Simulation summary

DFT (PBEsol) gives Cs₄Au₇Sn₂ in R3̄m, no. 166 (r2SCAN structure) a ρ₀λ product along a (constant mean free path approximation) of 64.7 ×10⁻¹⁶ Ω m², a (ρ₀λ)_c, constant mean free path of 34.1 ×10⁻¹⁶ Ω m² and a resistivity-mean free path product ρλ in the constant-λ approximation (from the orientationally averaged conductivity) of 49.8 ×10⁻¹⁶ Ω m².